Computed values

Ba4MnO5 (space group Pmmn); PBE; net spin moment: 0.00 μB per atom